Sr3Zn2Ga9 (Immm)
functional: r²SCAN
resistivity × MFP, worst axis: 21.8 ×10⁻¹⁶ Ω m²

KPuMo₂O₈ (P3̄m1, No. 164)
functional: r²SCAN
μ0M: 0.25 T

Ba₄PdIn (P2₁/m, No. 11)
functional: r²SCAN
PDOS(EF) of barium 5d orbitals per eV per atom of Ba: 0.91
PDOS(EF) of palladium 4d orbitals per eV per atom of Pd: 0.11
PDOS(EF) of indium 5s orbitals per eV per atom of In: 0.045
PDOS(EF) of indium 5p orbitals per eV per atom of In: 0.87

C4H3N3O4 (P21/c)
functional: r²SCAN+rVV10
average Bader charge of C: 1.12 e
average Bader charge of H: 0.43 e
average Bader charge of O: -0.87 e
average Bader charge of N: -0.77 e

TlLuSe₂ (R3̄m, No. 166)
functional: HSE06
computed bandgap energy: 1.5 eV

Ti6RuAs2 (P-62m)
functional: r²SCAN
volume-specific absorption cross-section σ_abs/V of a small sphere in H₂O (400–700 nm): 13 μm²/μm³
volume-specific absorption cross-section σ_abs/V of a small sphere in H₂O (700–1350 nm): 4.2 μm²/μm³

Ba2MoN3 (Cmce)
functional: r²SCAN
average interband ε₂ between 800 and 2500 nm: 8.3

Ca2Ag3Al (P63/mmc)
functional: r²SCAN
formation enthalpy: -0.3 eV/atom

Ca3Au3Ge (C2/m)
functional: r²SCAN
DOS at EF: 0.42 per eV per atom

C₁₄H₁₈CdO₁₂S₂ (P1̄, No. 2)
functional: r²SCAN+rVV10
hole band mass in a direction inclined at 17° to [100]: 3.5 m₀
hole effective mass at 17° from the c axis: 9.7 m₀
effective mass of holes at 15° to the ac-plane normal: 16 m₀

LaAu₅Al₂ (Immm, No. 71)
functional: r²SCAN
ε2^inter(3 eV): 7.7
ε2^inter(5 eV): 6.5

Hf₂Be₁₇ (P6₃/mmc, No. 194)
functional: r²SCAN
volume per atom: 9 Å³/atom

Ni₄IrPd (P4/mmm, No. 123)
functional: r²SCAN
magnetic moment at the Ir site: 0.56 Bohr magnetons
magnetic moment at the Pd site: 0.26 Bohr magnetons

double perovskite La₂CoIrO₆
functional: r²SCAN+U
ratio of bulk modulus to shear modulus: 3.94
compressional wave velocity: 5.26 km s⁻¹
S-wave velocity VS: 2.29 km s⁻¹
average sound velocity: 2.59 km s⁻¹
Debye temperature (ΘD): 331 K
glass limit of κ_lat: 1.0 W/(m K)

Sr2IrAl2 (R-3m)
functional: r²SCAN
ε2^inter(0.5 eV): 21
ε2^inter(0.75 eV): 25
ε2^inter(1 eV): 17
ε2^inter(1.25 eV): 17
ε2^inter(1.5 eV): 11
ε2^inter(2 eV): 7.8

Ca3Rh2 (R-3)
functional: r²SCAN
formation enthalpy: -0.3 eV/atom

SrCuBi (P6̄m2, No. 187)
functional: r²SCAN+rVV10
closest Cu–Bi contact distance: 2.63 Å
closest Sr–Cu contact distance: 3.49 Å

Al₂SiTe₆ (C2/c, No. 15)
functional: r²SCAN + SOC
hole-band spin splitting: 0.00 meV
valence-band spin-splitting coefficient α: 0.00 eV Å
magnitude of the conduction-band spin splitting: 0.00 meV
spin-splitting coefficient αCB: 0.00 eV Å

Sc₄Bi₂AsTe (P2/m, No. 10)
functional: r²SCAN+rVV10
bulk modulus: 73 GPa

Y₄Pd₁₂Zn (Im3̄m, No. 229)
functional: r²SCAN
average Bader charge of Y: 1.77 e
average Bader charge of Pd: -0.62 e
average Bader charge of Zn: 0.32 e

potassium metaarsenate (KAsO₃) (P2₁2₁2₁, No. 19)
functional: r²SCAN shifted to the HSE06 gap
static refractive index n(0): 1.59
high-frequency dielectric constant: 2.54
index of refraction at 589 nm: 1.61
optical anisotropy Δn in the long-wavelength limit: 0.067
birefringence at 589 nm: 0.069
V-number: 49

Ga₂AsSe₄ (P4/nnc, No. 126)
functional: r²SCAN+rVV10
dE_g/dP: -10.3 meV/GPa
computed ∂Eg/∂(ln V): 0.30 eV
bulk modulus (K): 29.1 GPa

SrCaAl4 (F-43m)
functional: r²SCAN
bulk modulus: 56 GPa

K3Bi2ScS6 (C2/m)
functional: r²SCAN shifted to the HSE06 gap + SOC
refractive index at 589 nm normal to the ab plane: 2.71
a-axis refractive index at 589 nm: 3.38
nb(589 nm): 3.38

BaMg₂AgSi (I4mm, No. 107)
functional: r²SCAN
real part of the dielectric constant at a wavelength of 633 nm: 5.8
dielectric loss factor ε″ at 633 nm wavelength: 21

Li₄ZnMnO₆ (C2, No. 5)
functional: r²SCAN+U
separation of the two highest valence bands in the VBM spin channel: 0.00 eV

Ba₂MgFe₂B₂P₄O₁₈ (P1̄, No. 2)
functional: r²SCAN+U
abs(CQ) for B: 1.16 MHz
highest NQR transition frequency for B: 0.583 MHz

bismuth magnesium titanate (Bi₂MgTiO₆) (R3, No. 146)
functional: r²SCAN
m* of holes parallel to the (001) plane: 2.2 m₀
mh* along c: 9.7 m₀

TiRh₄Zn₂Ge (P4/mmm, No. 123)
functional: r²SCAN
average Bader charge of Ti: 1.55 e
average Bader charge of Rh: -0.70 e
average Bader charge of Zn: 0.41 e
average Bader charge of Ge: 0.42 e

Ti₂Rh₉Zn (P4/mmm, No. 123)
functional: r²SCAN
titanium 3d occupation number per atom: 2.7
barycentre of the filled part of the Ti 3d band referenced to the Fermi energy: -2.45 eV
rhodium 4d occupation number per atom: 8.3
barycentre of the filled part of the Rh 4d band referenced to the Fermi energy: -2.78 eV
zinc 3d occupation number per atom: 10
barycentre of the filled part of the Zn 3d band referenced to the Fermi energy: -7.06 eV

FrSc(CO₃)₂ (C2/c, No. 15)
functional: r²SCAN
valence-band separation Ev1 − Ev2: 0.00 eV

CaLa2Cu2 (P4/mbm)
functional: r²SCAN
R(450 nm): 47 %
R(550 nm): 57 %
R(633 nm): 61 %
R(650 nm): 63 %